DFT results

| Formula | Symmetry | Case | Functional | Remark | Result |
|---|---|---|---|---|---|
| tetragonal Sr$_{3}$CaFe$_{4}$O$_{12}$ | P4/mmm | - | r²SCAN+rVV10 | - | density of states N(E) averaged over approximately E$_{F}$ ± 0.4 eV 0.177 states/eV per atom; spin polarisation of the electronic states near the Fermi level 4.51 %; largest atomic spin magnetic moment 3.231 Bohr magnetons |
| ScTiPd6 | P4/mmm | neutral Pd-on-Ti antisite, 32-atom cell | TM | doubtful | density of states N(E) averaged over approximately E$_{F}$ ± 0.4 eV 0.775 states/eV per atom |